Simulation summary

Task: estimate the DFT (PBEsol) result for Al$_8$Cu$_3$Rh (C2).
Answer: average nearest-neighbor distance at the 10-coordinate Rh site 2.545 angstrom